DFT results

| formula | space group | system | measured | method | remark | result |
|---|---|---|---|---|---|---|
| AuIn₂ | Pnma | +1% biaxial strain in the (010) plane | - | PET-MAD-S 1.6 (machine-learned potential) | - | energy relative to the unstrained cell 0.976 meV/atom; mean in-plane stress, positive in tension 0.682 GPa |
| Pb₅SnTe₆ | C2/m | - | - | MACE-MPA-0 (machine-learned potential) | - | energy of formation -0.41 eV/atom |
| AuGaGeSe₄ | I-4 | - | - | r²SCANh | - | calculated band gap 1.64 eV |
| HgSc₄As₄Se | R3m | - | - | mBEEF | - | calculated smallest direct gap 1.750 eV |
| triple perovskite barium cobalt niobate | - | - | - | DFT-r2SCAN | - | calculated band gap 0.00 eV |
| BeCd₆Se₇ | R3 | - | - | GLLB-SC | - | mean electron mass 0.12 m_e |
| GaSe | Pnnm | - | GaSe (phase not stated): refractive index 2.75 (single crystal, at 1547 nm) | GW (G0W0@r²SCAN) | - | onset of strong absorption (10 per μm) 2.578 eV; reflectance at 589 nm 34.09 %; refractive index at 589 nm 3.806; extinction coefficient at 589 nm 0.000; refractive index at 193 nm 1.752; extinction coefficient at 193 nm 2.526 |
| CsICl₆ | R-3 | - | - | mBJ | - | calculated smallest direct gap 3.009 eV |
| TaGeSe₂ | P6₃/mmc | - | - | DFT-PBEsol | - | energy of formation -0.50 eV/atom |
| P (phosphorus) | R-3m | +1.2% uniaxial strain along [0001] | - | r²SCAN+D3(BJ) | - | energy relative to the unstrained cell 0.223 meV/atom; uniaxial stress, positive in tension 0.225 GPa |
| Ta₃W₃Mo₂ | Immm | - | - | EAM (force field) | - | bulk modulus 251 GPa |
| CsCrS₂ | Immm | - | - | WC | - | net moment 0.75 μB/atom |
| Cd₃Hg₂ZnTe₆ | Cm | -1.5% biaxial strain in the (001) plane | - | DFT-r2SCAN | - | longest distance from Zn to its first shell of neighbours 2.680 Å; strain normal to the (001) plane 1.322 % |
| Zr2VAu | P4/mmm | - | - | DFT-r2SCAN | - | energy of formation -0.24 eV/atom |
| Co₂AuSn | P4/mmm | +2% biaxial strain in the (100) plane, other dimensions held | - | PBEsol+SOC | - | net moment 0.31 μB/atom |
| ordered Cd₀.₅Hg₀.₅Te₀.₇₅S₀.₂₅ | P1 | -3% uniaxial strain along [001], other dimensions held | - | DFT-PBEsol | doubtful: it relaxed to a cell whose proportions differ from the given one's by over 8% | calculated band gap 0.00 eV |
| ordered Mg₀.₅Hg₀.₅BeTe₂ | R3m | - | - | MACE-MPA-0+D3(BJ) (machine-learned potential) | without LO-TO splitting | top optical phonon 495 cm-1 |
| CuSnOS | P4/nmm | - | - | r²SCAN+rVV10 | - | density 4.848 g/cm³; mean distance to the nearest neighbour 2.231 Å; lattice constant a 3.532 Å; lattice constant c 12.64 Å; mean distance from the Sn site to its 4 nearest neighbours 2.164 Å |
| MnGa₂S₂Se₂ | P1 | - | - | DFT-HSE06 | - | net moment 0.71 μB/atom |
| CsMgF₃ (cesium magnesium fluoride) | Pm-3m | started as P4/mbm | - | RPA@r²SCAN | - | energy relative to the Pm-3m structure -0.05 meV/atom |
| V₃Se | I-42m | +1.5% uniaxial strain along [001] | - | DFT-r2SCAN | - | mean transverse strain -0.514 % |
| MgYIr₄ | F-43m | - | - | DFT-PBEsol | - | density of states within about 0.2 eV of the Fermi level 0.918 states/eV per atom; shear modulus (Hill average) 70.68 GPa; Young's modulus (Hill average) 191.2 GPa; elastic constant C11 270.6 GPa; elastic constant C12 188.2 GPa; elastic constant C44 101.5 GPa |
| Ga4As3F3 | Cm | - | - | WC | - | energy of formation -1.21 eV/atom |
| SrLaCu₂In₁₂ | I4/mmm | - | - | DFT-PBEsol | - | volume 24.5 Å³/atom |